DFT results

Task: estimate the scalar-relativistic PBE0 result for an isolated pair of neutral Mn and Tc atoms (lowest electronic state found, relative to the separate atoms) (remark: not checked against measurements).
Answer: interatomic potential energy U(r) at r = 0.25 Å 10921.4 eV, interatomic potential energy U(r) at r = 0.3 Å 7114.5 eV, interatomic potential energy U(r) at r = 0.35 Å 4751.9 eV, interatomic potential energy U(r) at r = 0.4 Å 3312.9 eV, interatomic potential energy U(r) at r = 0.45 Å 2371.4 eV and interatomic potential energy U(r) at r = 0.5 Å 1735.4 eV

Q: What does scalar-relativistic LDA give for a single gas-phase pair of neutral Na and W atoms (lowest electronic state found, relative to the separate atoms) (remark: not checked against measurements; lacks spin-orbit coupling, which matters here)?
A: The interatomic potential energy U(r) at r = 1.5 Å is 11.58 eV, the interatomic potential energy U(r) at r = 1.6 Å is 7.925 eV, the interatomic potential energy U(r) at r = 1.8 Å is 3.344 eV, the interatomic potential energy U(r) at r = 2 Å is 0.935 eV, the interatomic potential energy U(r) at r = 2.2 Å is -0.384 eV and the interatomic potential energy U(r) at r = 2.4 Å is -1.086 eV.